Calculated properties

| compound | symmetry | system | functional | remark | result |
|---|---|---|---|---|---|
| Co2GaAl | P4/mmm | - | GGA-PBE | - | density of states within about 0.2 eV of the Fermi energy 0.530 states/eV per atom; Fermi velocity averaged over the Fermi surface 2.517 10⁵ m/s |
| W2Mo | Cmme | (110) surface, 6.4 Å film | DFT-LDA | - | density of states within about 0.2 eV of the Fermi energy 0.998 states/eV per atom |
| B1 InN | - | (0 0 1) surface plane, 11.6 Å film | r2SCAN meta-GGA | - | density of states within about 0.2 eV of the Fermi energy 0.103 states/eV per atom |
| W₃GeSi₅ | Fmm2 | (0 1 0) surface plane, 6.8 Å film | r²SCAN+SOC | - | density of states within about 0.2 eV of the Fermi energy 0.608 states/eV per atom |
| Al₂Ru | Fm-3m | (1 1 0) surface plane, 6.1 Å film | DFT-LDA | - | density of states within about 0.2 eV of the Fermi energy 0.447 states/eV per atom |
| CaF2-type NiSi₂ | - | (1 1 0) surface plane, 7.6 Å film | GGA-PBE | - | density of states within about 0.2 eV of the Fermi energy 0.265 states/eV per atom |
| TaPbSe₂ | P-6m2 | (11-20) surface plane, 7.0 Å film | GGA-PBE | doubtful | density of states within about 0.2 eV of the Fermi energy 0.393 states/eV per atom |
| AuGa2 | Fm-3m | (111) surface, 7.0 Å film | GGA-PBEsol | - | density of states within about 0.2 eV of the Fermi energy 0.406 states/eV per atom |
| TaNbAsP | Imm2 | (010) surface, 10.2 Å film | GGA-PBEsol | - | density of states within about 0.2 eV of the Fermi energy 0.563 states/eV per atom |
| dhcp Pd | - | (10-10) surface plane, 9.5 Å film | GGA-PBE | - | density of states within about 0.2 eV of the Fermi energy 2.144 states/eV per atom |
| LaIn₃ | Pm-3m | (1 1 1) surface plane, 13.9 Å film | vdW-DF-C09 | - | density of states within about 0.2 eV of the Fermi energy 0.541 states/eV per atom |
| W₆Mo | C2/m | (1 1 0) surface plane, 4.3 Å film | r2SCAN meta-GGA | - | density of states within about 0.2 eV of the Fermi energy 0.872 states/eV per atom |
| dhcp K | P6₃/mmc | - | GGA-PBE | - | density of states within about 0.2 eV of the Fermi energy 0.796 states/eV per atom; Fermi velocity averaged over the Fermi surface 7.773 10⁵ m/s |
| CoNi₃Si₄ | P2₁/m | (1 0 0) surface plane, 7.7 Å film | vdW-DF-cx | - | density of states within about 0.2 eV of the Fermi energy 0.479 states/eV per atom |
| NbMo₂S₃Se₃ | Cm | - | DFT-LDA | - | density of states within about 0.2 eV of the Fermi energy 0.365 states/eV per atom |
| CoNiGeSi | P21 | (100) surface, 9.0 Å film | GGA-PBE | - | density of states within about 0.2 eV of the Fermi energy 0.543 states/eV per atom |